[r²SCAN+U] tetragonal BaLaMn2O5 (space group P4/mmm): per-atom electron population of the occupied Mn(3d) states = 5.1, E_F-referenced center of mass of the occupied Mn 3d partial DOS = -3.86 eV, per-atom electron population of the occupied O(2p) states = 5.1, E_F-referenced center of mass of the occupied O 2p partial DOS = -3.72 eV
[DFT-r2SCAN] cubic MgZrIrPd (space group F-43m): per-atom electron population of the occupied Zr(4d) states = 3.0, E_F-referenced center of mass of the occupied Zr 4d partial DOS = -3.08 eV, per-atom electron population of the occupied Ir(5d) states = 8.2, E_F-referenced center of mass of the occupied Ir 5d partial DOS = -2.84 eV, per-atom electron population of the occupied Pd(4d) states = 9.3, E_F-referenced center of mass of the occupied Pd 4d partial DOS = -3.74 eV
[DFT-r2SCAN] orthorhombic Y3RhIr2ZnIn2 (space group Amm2): per-atom electron population of the occupied Y(4d) states = 2.1, E_F-referenced center of mass of the occupied Y 4d partial DOS = -2.62 eV, per-atom electron population of the occupied Rh(4d) states = 8.6, E_F-referenced center of mass of the occupied Rh 4d partial DOS = -2.27 eV, per-atom electron population of the occupied Ir(5d) states = 8.2, E_F-referenced center of mass of the occupied Ir 5d partial DOS = -2.39 eV
[DFT-r2SCAN] Ti6Pt7Ga16 (space group Fm-3m): per-atom electron population of the occupied Ti(3d) states = 2.9, E_F-referenced center of mass of the occupied Ti 3d partial DOS = -1.84 eV, per-atom electron population of the occupied Pt(5d) states = 8.9, E_F-referenced center of mass of the occupied Pt 5d partial DOS = -4.68 eV, per-atom electron population of the occupied Ga(4s) states = 1.1, E_F-referenced center of mass of the occupied Ga 4s partial DOS = -7.68 eV
[r²SCAN+U] AcMoO4 (space group I41/a): per-atom electron population of the occupied O(2p) states = 4.7, centre of gravity of the occupied O 2p states with respect to the top of the valence band = -4.29 eV
[DFT-r2SCAN] hexagonal LaSc6Zr2 (space group P-6m2): per-atom electron population of the occupied Zr(4d) states = 3.1, E_F-referenced center of mass of the occupied Zr 4d partial DOS = -1.17 eV
[DFT-r2SCAN] Ca2NiPt2 (space group Immm): per-atom electron population of the occupied Ni(3d) states = 8.9, E_F-referenced center of mass of the occupied Ni 3d partial DOS = -1.27 eV, per-atom electron population of the occupied Pt(5d) states = 9.3, E_F-referenced center of mass of the occupied Pt 5d partial DOS = -3.27 eV
[DFT-r2SCAN] monoclinic Ni3TeSe (space group P21/m): per-atom electron population of the occupied Ni(3d) states = 8.9, E_F-referenced center of mass of the occupied Ni 3d partial DOS = -2.10 eV, per-atom electron population of the occupied Te(5s) states = 1.8, E_F-referenced center of mass of the occupied Te 5s partial DOS = -12.49 eV, per-atom electron population of the occupied Te(5p) states = 4.3, E_F-referenced center of mass of the occupied Te 5p partial DOS = -4.53 eV
[r²SCAN+rVV10] rhombohedral Rb3Sm3US8 (space group R-3m): per-atom electron population of the occupied S(3p) states = 4.8, centre of gravity of the occupied S 3p states with respect to the top of the valence band = -2.61 eV
[DFT-r2SCAN] orthorhombic Cs2AgZn(SCN)5 (space group Pmn21): per-atom electron population of the occupied C(2p) states = 2.1, centre of gravity of the occupied C 2p states with respect to the top of the valence band = -4.70 eV, per-atom electron population of the occupied N(2p) states = 3.9, centre of gravity of the occupied N 2p states with respect to the top of the valence band = -4.26 eV, per-atom electron population of the occupied S(3p) states = 4.3, centre of gravity of the occupied S 3p states with respect to the top of the valence band = -2.69 eV
[r²SCAN+U] Ni2Fe3Sb(PO4)6 (space group R3): per-atom electron population of the occupied Ni(3d) states = 8.2, centre of gravity of the occupied Ni 3d states with respect to the top of the valence band = -2.93 eV, per-atom electron population of the occupied Fe(3d) states = 5.6, centre of gravity of the occupied Fe 3d states with respect to the top of the valence band = -5.60 eV, per-atom electron population of the occupied Sb(5s) states = 0.7, centre of gravity of the occupied Sb 5s states with respect to the top of the valence band = -10.45 eV
[r²SCAN+rVV10] RbKHfTe3 (space group P21/m): per-atom electron population of the occupied Rb(4p) states = 6.0, centre of gravity of the occupied Rb 4p states with respect to the top of the valence band = -11.38 eV, per-atom electron population of the occupied K(3p) states = 6.0, centre of gravity of the occupied K 3p states with respect to the top of the valence band = -14.09 eV, per-atom electron population of the occupied Hf(5d) states = 2.7, per-atom electron population of the occupied Te(5s) states = 1.8
[DFT-r2SCAN] orthorhombic YbRhO3 (space group Cmcm): per-atom electron population of the occupied O(2p) states = 4.9, E_F-referenced center of mass of the occupied O 2p partial DOS = -4.14 eV
[DFT-r2SCAN] trigonal LaAgAu2Al2 (space group P-3m1): per-atom electron population of the occupied Au(5d) states = 9.6, E_F-referenced center of mass of the occupied Au 5d partial DOS = -5.42 eV, per-atom electron population of the occupied Al(3p) states = 2.4, E_F-referenced center of mass of the occupied Al 3p partial DOS = -3.36 eV
[DFT-r2SCAN] monoclinic Y5Rh2 (space group C2/c): per-atom electron population of the occupied Y(4d) states = 2.0, E_F-referenced center of mass of the occupied Y 4d partial DOS = -1.73 eV, per-atom electron population of the occupied Rh(4d) states = 8.4, E_F-referenced center of mass of the occupied Rh 4d partial DOS = -2.73 eV
[DFT-r2SCAN] ScHf2Ga9 (space group P4/mmm): per-atom electron population of the occupied Ga(4p) states = 2.0, E_F-referenced center of mass of the occupied Ga 4p partial DOS = -4.32 eV